Simulation summary

[HSE06+D3(BJ)] NbPtSe4 in P2/m, no. 10: frequency of the lowest Γ-point optical mode (negative values denote imaginary frequencies) = -125.0 cm^-1
[SevenNet-l3i5 (machine-learned potential)] PbS4Sr3 in P4/mmm, no. 123, constrained to the BaSr3S4 lattice: frequency of the lowest Γ-point optical mode (negative values denote imaginary frequencies) = -64.71 cm^-1
[HSE06] CdPb4S3Se2 in I4mm, no. 107, +0.75% (110) biaxial strain: frequency of the lowest Γ-point optical mode (negative values denote imaginary frequencies) = -52.41 cm^-1
[r2SCAN] Al5As4Bi3In2 in R3m, no. 160: frequency of the lowest Γ-point optical mode (negative values denote imaginary frequencies) = 18.16 cm^-1